r²SCAN+rVV10 run on YSnBi (space group Cmcm, No. 63) finished: elastic constant (C44) = 37.2 GPa, elastic constant (C55) = 55.9 GPa, elastic constant (C66) = 32.4 GPa
r2SCAN meta-GGA run on LaMg3Ge2 (space group C2/m, No. 12) (remark: metallic, and in good metals electrons carry most of the heat) finished: bulk over shear modulus = 2.05, longitudinal sound speed = 4.67 km/s, transverse sound speed = 2.54 km/s, mean sound speed = 2.83 km/s, Debye temperature = 299 K, minimum lattice thermal conductivity = 0.68 W/(m K)
r2SCAN meta-GGA run on ordered Hf0.5Ti1.5Zn (space group P4mm, No. 99) finished: energy of formation = -0.17 eV/atom
r2SCAN meta-GGA run on K5BiO5 (space group C2, No. 5) finished: nearest neighbours (Bi–O) = 2.04 Å, nearest neighbours (K–O) = 2.54 Å